B2H6 adsorbed on bare β-Si3N4(0001), coverage 0.67 per nm², intact by r²SCAN+rVV10 (remark: the surface is metastable, as it has a lower form; at best metastable, as a reacted form is lower in r2SCAN+rVV10) -> net charge of the adsorbed species by Bader partitioning 0.00 e, vacuum level shift upon adsorption -0.43 eV
N2H4* → NH2NH* + H* on Cp-precovered Rh(111) (1.3 Cp/nm²), simulation cell of 1.57 nm² in the surface plane by harmonic transition-state theory on rev-vdW-DF2 (remark: this method missed its lab check on clean surfaces' barriers) -> 200 °C forward rate constant, log10(k/s⁻¹) 7.0, 300 °C forward rate constant, log10(k/s⁻¹) 8.1, 400 °C forward rate constant, log10(k/s⁻¹) 8.8, base-10 logarithm of the per-site reverse rate constant in s⁻¹ at 300 °C and unit coverages 3.4
gaseous Si(OMe)2(OtBu), name: (tert-butoxo)dimethoxosilicon by G0W0@ωB97X-D3(BJ)//ωB97X-D3(BJ) (remark: not checked against measurements) -> binding energy of occupied level 13, counted from the highest, with levels of like energy grouped 15.6 eV, binding energy of occupied level 14, counted from the highest, with levels of like energy grouped 15.8 eV, binding energy of occupied level 15, counted from the highest, with levels of like energy grouped 16.4 eV, binding energy of occupied level 16, counted from the highest, with levels of like energy grouped 17.4 eV, binding energy of occupied level 17, counted from the highest, with levels of like energy grouped 19.2 eV, binding energy of occupied level 18, counted from the highest, with levels of like energy grouped 22.4 eV
MgCl2(10-14), reaction Mg* + 2 Cl* + 2 PF3(g) → Mg vacancy + MgCl2(PF3)2(g) at a top Mg atom (originally bonded to 5 Cl), 1.56 nm² cell by ωB97M-V//r²SCAN+rVV10 (remark: not checked against measurements) -> overall reaction energy per removed atom 2.88 eV
the aqueous oxidation of the Si-H bond of SiH-H on an edge of a ten-atom cage cut from silicon and capped with H, as on a (100) face (a cluster model of silicon) by H2O2 with NH3, 3 further explicit waters, etchant at 1 mol/L, its parts already together, multistep oxidation by LC-ωPBE-D3(BJ)/SMD//B3LYP-D4 (remark: this method missed its lab check; the change with temperature is unreliable) -> log10 of the Eyring rate constant per bond (s⁻¹) at 80 °C and 1 M preassociated etchant -8.2
hexagonal La2O3 in P-3m1, Ti on La's site, charge 0, spin 1/2, about Cs symmetry, nucleus: O with 1 Ti at 1.98 Å and 3 La at 2.36 to 2.37 Å, 1.98 Å from the atom with the most spin by DD-PBE0 on HSE06 geometries -> ¹⁷O isotropic hyperfine coupling constant 0.63 MHz, uniaxial hyperfine constant b of the oxygen-17 nucleus (A∥ = a + 2b) -6.07 MHz, N↑ − N↓ in the atom's Voronoi cell 0.036 electrons
Y_1 on clean AlN(10-10) by transition-state theory on HSE06//r²SCAN+rVV10 with r²SCAN+rVV10's prefactor (remark: the same calculation in r2SCAN+rVV10 missed its lab check on barriers) -> surface-diffusion hop rate per path, second-lowest-barrier direction, 25 °C 3.5e-31 s⁻¹, surface-diffusion hop rate per path, second-lowest-barrier direction, 100 °C 1.9e-22 s⁻¹, surface-diffusion hop rate per path, second-lowest-barrier direction, 250 °C 1.8e-12 s⁻¹, surface-diffusion hop rate per path, second-lowest-barrier direction, 400 °C 6.1e-07 s⁻¹
clean (0001)-oriented ruthenium surface, one impact of a neutral 25 eV O atom, perpendicular incidence, nominal impact point 0.1 Å from the topmost Ru, incidence axis 0.10 Å from Ru in the top layer and 1.48 Å from Ru 2.0 Å below that layer, T_s = 0 K, evaluated at the projectile's force maximum by PBEsol on r²SCAN geometries (remark: not checked against measurements; the pseudopotentials make the closest collision's repulsion too high; one trajectory, not a mean) -> potential energy V (zero for the slab at rest with the projectile far away) 21.20 eV
antiparallel bilayer of H-WTe2 on GaS in AbbA CbC stacking, stacking written from the bottom layer up, anion sites capitalized, lattice mismatch fully accommodated by strain by HSE06-D3(BJ) on r²SCAN+rVV10 geometries (remark: not checked against measurements) -> ΔV (top vacuum − bottom vacuum) -29.3 mV
the reactant complex of the gas-phase insertion NiCl2 + SiF2 → Ni(SiClF2)Cl, triplet by ωB97X-D3(BJ) -> S − S(separated reactants) at 298 K and 1 bar -144.6 J/(mol K), Ni···F separation in the additional bonding contact between the reactants 2.12 angstrom, Mayer bond order (MBO) of the additional Ni–F bond linking the reactants 0.24, sum of Hirshfeld atomic charges Σq over the fragment from reactant 1 0.05 e, sum of atomic spin populations over the first reactant 1.93
amorphous HfO2 on an amorphous InGa3Zn2O8 substrate, Ga vacancy with added 2 H (charge +2; spin moment 1 μB; 2.3 Å into the amorphous InGa3Zn2O8 from the interface; nearest its centre are In at 1.5 Å, O at 1.7 Å and O at 1.9 Å) in a stack by PBEsol on HSE06 geometries (remark: atoms' shifts narrowly missed their lab check; one small model of the interface; includes a wider rearrangement of the stack; an unsure alignment; atoms move off their sites; the passivant doesn't stay bonded at the defect) -> defect-induced ΔE_B(O 1s) (initial state, one atom 4.3 Å from the defect center, lower of 2 distinct values there) 0.09 eV, defect-induced O 1s core-level binding energy shift (initial-state approximation, single atom at 4.3 Å from the defect centre, higher-valued of 2 groups there) 0.41 eV, defect-induced initial-state Zn 2p CLS of a single atom at 4.4 Å from the centre of the defect -0.23 eV, defect-induced initial-state O 1s CLS of a single atom at 4.8 Å from the centre of the defect 0.00 eV, defect-induced initial-state O 1s CLS of a single atom at 5.0 Å from the centre of the defect -0.56 eV, defect-induced initial-state Zn 2p CLS of a single atom at 5.0 Å from the centre of the defect 0.15 eV
a single B adatom on Fe(100) by transition-state theory on r²SCAN+rVV10 with RPBE's prefactor (remark: this method missed its lab check on barriers) -> single-path hopping rate in the most favorable direction at 25 °C 1.9e-12 s⁻¹, single-path hopping rate in the most favorable direction at 100 °C 1.9e-07 s⁻¹, single-path hopping rate in the most favorable direction at 250 °C 0.10 s⁻¹, single-path hopping rate in the most favorable direction at 400 °C 150 s⁻¹
the reaction MoH2(Cp)* → MoH(Cp)* + H* on Mo(321) by RPBE//rev-vdW-DF2 -> barrier height from the adsorbed reactant to the transition state 0.26 eV
CuCl(110) facet, reaction Cu(PMe3)* + PMe3(g) → Cu(PMe3)2* at a top Cu atom (originally bonded to 3 Cl), lateral cell area of 1.60 nm² by r²SCAN+rVV10 (remark: not checked against measurements; a state may be metastable; the whole slab distorted, so it may not be the real surface) -> reaction energy of the ligand's uptake -1.08 eV
MoP in P-6m2, No. 187, diffusion of interstitial C, highest-energy transition state of (001) in-plane migration, C with 2 P and 2 Mo neighbors by DFT (r2SCAN) -> shortest C-P interatomic distance 1.87 angstrom, shortest C-Mo interatomic distance 1.90 angstrom, d(C–nearest ideal Mo site) 1.62 angstrom, C hop length 1.86 angstrom
the aqueous cleavage of the Si-N bond of SiF2-NH in the ring SiF2NH(SiH2NH)2 (a cluster model of silicon nitride) by HF with H3O⁺, 3 further explicit waters, etchant at 1 mol/L, its parts already together, associative path by ωB97M-V/SMD//B3LYP-D4 (remark: this method missed its lab check; ωB97M-V's Si-N barriers are far below those from measured etch rates) -> ΔG‡ at 25 °C (maximum rise in G from the reactants or any prior minimum) 24.3 kJ/mol, log10 of the Eyring rate constant per bond (s⁻¹) at 25 °C and 1 M preassociated etchant 8.5
Al on Si's site with added H near the interface of nitrided SiO2 on the polar faces of 4H-SiC, 0.5 Å into 4H-SiC from interface 1, Si face (0001) of 4H-SiC against nitrided SiO2 by HISS (remark: one site in one model; a metastable level in HSE06; its depth differs with its charge; the same calculation in HSE06 missed its lab check) -> trap energy E_T − E_V for the 0/-1 transition, with E_V of 4H-SiC 3.08 eV
threefold-coordinated N with a dangling bond (bonded to three Ga) near the Si3N4/GaN(1-100) interface, distance from interface 1 into the GaN: 0.8 Å by hybrid DFT (HSE06) (remark: one site in one model; the carrier is trapped on other atoms nearby; this method failed its lab check on Si and SiC) -> energy of the +1/0 transition level relative to the valence-band edge of GaN 0.97 eV, energy of the 0/-1 transition level relative to the valence-band edge of GaN 1.60 eV
Zn2SnO4 (P4122) with 3.12% Cl substitution for O (1.5×10²¹ cm⁻³), neutral dopants in a periodic cell, adjacent to 3 Zn and 1 Sn, pure-host r2SCAN lattice, point group 1 at the site, spin-orbit coupling excluded by LAK on r²SCAN geometries (remark: not checked against measurements) -> E_F − E_C (rigid-band approximation, undoped host at the same electron concentration) 1.361 eV, DOS(E_F) of the pristine host under equivalent rigid-band electron doping 2.2e+21 per eV per cm³
gas-phase reaction between Al(CH3)3 and NH2 yielding Al(CH2)(CH3)2 and NH3 by abstraction by r²SCAN-D4//ωB97X-D3(BJ) -> molar reaction enthalpy Δ_rH at T = 298 K -36.1 kJ/mol
amorphous In-Ga oxide (In:Ga = 1:5), Ga atom (bonded to 5 O at 1.84 to 2.18 Å), defect-free, quenched sample 8 by DFT (r2SCAN) (remark: such values missed their lab check; a learned potential made the glass; the sign means little, as η is near 1) -> NQCC C_Q for Ga-71 -17.0 MHz, η (EFG) 0.99
c-In2O3, Al–Mg defect pair (Al_In–Mg_In), charge 0, spin 1/2, on the In site with 6 O at a mean 2.18 Å and the In site with 6 O at a mean 2.19 Å, about C1 symmetry, nucleus: In with 6 O at 2.13 to 2.35 Å, 2.35 Å from the atom with the most spin by r²SCAN on HSE06 geometries (remark: a lower, rearranged state exists; the isotropic part lacks core polarization) -> ¹¹⁵In isotropic hyperfine constant -39.8 MHz, b(¹¹⁵In) (A∥ = a + 2b) -2.09 MHz
α-Al2O3 in R-3c, No. 167, Zr–H defect pair (Zr_Al–H_i), charge -1, spin 1/2, about C1 symmetry, nucleus: Al with 6 O at 1.85 to 2.01 Å, 3.44 Å from the atom with the most spin by hybrid DFT (HSE06) -> ²⁷Al nuclear quadrupole coupling constant (NQCC) -5.60 MHz, quadrupole asymmetry parameter 0.28, N↑ − N↓ in the atom's Voronoi cell 0.003 electrons, s-projected spin magnetization within the atom's PAW sphere 0.002 electrons, site-projected net spin of p character (PAW sphere) 0.001 electrons, integrated d spin density inside the atomic PAW sphere 0.001 electrons
YAl3N4 in Cm, K on Al's site, an ordered alloy, on the 2a site with 4 N neighbours at a mean 1.95 Å by r²SCAN with HSE06 band edges + a polaron self-interaction correction (remark: such peaks were too low in GaN) -> PL band maximum ħω_max for radiative capture of a CBM electron in charge state -1 1.49 eV
Si-I, Ti interstitial, charge 0, spin 1, about C3v symmetry, nucleus: Si with 4 Si at 2.33 to 2.44 Å and 1 Ti at 2.43 Å, 2.43 Å from the atom with the most spin by r²SCAN on HSE06 geometries (remark: the ground state is unsure; the isotropic part lacks core polarization) -> isotropic hyperfine interaction with the ²⁹Si nucleus 30.3 MHz, axial spin-dipolar term b of the ²⁹Si A-tensor (A∥ = a_iso + 2b) -0.79 MHz
one Sc interstitial in carbon-doped oxide (SiCOH) with a methyl-to-Si ratio of 1/3, net charge +1, mean of the cells by DFT (r2SCAN) (remark: the glass is a bond-switching model) -> atoms-in-molecules charge of Sc in the pre-migration state 2.05 e, total spin magnetic moment at the initial NEB endpoint 0.0 Bohr magnetons, Sc nearest-neighbor distance before migration 1.88 angstrom, glass strain energy at the initial minimum of the migration path 8.90 eV
(001)-oriented monoclinic HfO2 after surface hydroxylation (7.6 × 10¹⁴ OH/cm² in bridging sites), surface Hf atom (bonded to 6 O, and to N of the adsorbate; 1.1 Å below the adsorbate-free surface's top heavy atom) beside intact adsorbed HNMe2, coverage = 0.95/nm2 by PBEsol ΔSCF on r²SCAN+rVV10 geometries (remark: its lab check passed, but had no case like this; its calibration, in a metal, may not carry over; less sure for a transition metal in a compound) -> Hf 4f7/2 BE (vs. E_vac of the adsorbate-free surface, one-point calibration to experiment) 20.98 eV
amorphous Ta2O5 with 4.7 OH per nm², C atom (in C8H19N2Ta; bonded to N and 3 C) of the adsorbed product of the step O-H* + O-Ta(NtBu)(NEt2)2* → (O)2Ta(NtBu)(NEt2)* + HNEt2 (earlier: Ta(NtBu)(NEt2)3 binds at O-H and loses NEt2 as HNEt2), coverage 0.79 per nm² by r²SCAN ΔSCF on r²SCAN+rVV10 geometries (remark: not checked against measurements; one small patch, and a learned potential made the glass; the surface is metastable, as it has a lower form; the product may have lower forms) -> core-level C 1s binding-energy shift (relative to C bonded to N and 3 C in gaseous Ta(NtBu)(NEt2)3) -0.69 eV, initial-state part of the C 1s shift (relative to C bonded to N and 3 C in gaseous Ta(NtBu)(NEt2)3) 0.05 eV, final-state (screening) part of the C 1s shift (relative to C bonded to N and 3 C in gaseous Ta(NtBu)(NEt2)3) -0.74 eV
(001)-oriented polar orthorhombic HfO2 film (space group Pca2_1) between two short-circuited RhAl(110) electrodes, 8 cation layers, mismatch taken up by straining the CsCl-type RhAl, abrupt interfaces, no domain walls, P = 0 taken at cubic fluorite by r²SCAN+rVV10 (remark: this method missed its lab check; includes any change in the interface's bonding) -> ferroelectric modulation of the electron barrier height (polarisation away from minus towards the electrode) -0.65 eV, λ_eff -0.047 angstrom
clean (010)-oriented NiSi surface (Pnma convention, b shorter than a and c), surface Ni atom (bonded to 5 Si, and to Cl and Nb of the adsorbate; 0.3 Å above the adsorbate-free surface's top heavy atom) beside reacted NbCl5 (split into Cl3Nb (on Ni and Si), Cl (on Si) and Cl (on Ni and Si)), coverage = 0.89/nm2 by PBEsol ΔSCF on r²SCAN+rVV10 geometries (remark: its lab check passed, but had no case like this; the thin slab distorts; the surface is metastable, as it has a lower form; its calibration, in a metal, may not carry over; other products may be lower) -> BE(Ni 2p3/2) relative to the Fermi edge with single-line experimental calibration 852.79 eV
fluorine-passivated Si0.5Ge0.5(100)-2×1 surface with a single F bonded to every dimer atom, etch step F2(g) → F (on a further Ge and a further Ge) + F (on the site's own Ge), with the surface's Ge-Ge and Ge-F parted, and Ge-F formed (the first reaction of F2 near the Ge-Ge back bond of (*Ge)(*Si)GeF2; once the site has reacted with 1 F2), at a site with one Ge that starts bonded to F at 1.72, F at 1.78, Si at 2.40 and Ge at 2.43 Å, 1.22 nm² cell by HSE06-D3(BJ)//r²SCAN+rVV10 (remark: its k-points omit Γ, so the gap may be too wide; one random arrangement of the alloy) -> calculated energy gap E_g of the thin slab with its surface states prior to the reaction 1.91 eV, highest occupied orbital energy of the initial slab on the absolute vacuum scale -7.39 eV, E_LUMO (slab, before reaction, vs. vacuum) -5.48 eV, calculated electronic gap of the thin slab model with surface-bound products, counting surface states 2.01 eV
bare GaAs(110) surface, Mo atom (bonded to 6 F, and to As of the surface) of intact adsorbed MoF6, coverage = 0.74/nm2 by PBEsol ΔSCF on r²SCAN+rVV10 geometries (remark: not checked against measurements; less sure, as electrons probably drifted into a level that the hole pulls down; functionals disagree widely; less sure for a transition metal in a compound) -> shift in Mo 3d5/2 core ionisation energy relative to molybdenum attached to 6 F in MoF6 gas -5.79 eV